First-principles data

crystal  case  functional  remark  vacuum work function [eV]
titanium(III) oxychloride (TiOCl)  two-dimensional crystal, isotropic in-plane strain of -2.4%  DFT (PBE)  -  5.09
CdGeSe3  two-dimensional crystal  r2SCAN meta-GGA  doubtful  6.39
SSeV  two-dimensional crystal  DFT (PBE)  -  5.20
In2STe2  two-dimensional crystal  PBE+D3  doubtful  5.67